Simulation summary

1. polar orthorhombic HfO2 [Pca2_1, No. 29], Al_Hf–H_i pair, charge -1, spin 1/2, about C1 symmetry, nucleus: Hf with 7 O at 2.05 to 2.23 Å, 3.44 Å from the atom with the most spin: PBEsol on HSE06 geometries (remark: hardly checked against measurements for such a metal; this charge is never the stable one; the electron may be partly the host's own; the orbital term is left out, and may be large; the isotropic part lacks core polarization) isotropic hyperfine coupling constant of ¹⁷⁷Hf 31.1 MHz, axial part (A∥ − A_iso)/2 of the ¹⁷⁷Hf hyperfine tensor -1.11 MHz